BaCa2Al (space group P4mm) was studied in r2SCAN meta-GGA, where its plasma frequency equals 2.65 eV, its rms Fermi velocity equals 3.96 ×10⁵ m/s, its resistivity times mean free path equals 31.6 ×10⁻¹⁶ Ω m², its lowest plasma frequency equals 2.16 eV, its highest plasma frequency equals 2.86 eV and its resistivity times mean free path along best axis equals 28.7 ×10⁻¹⁶ Ω m².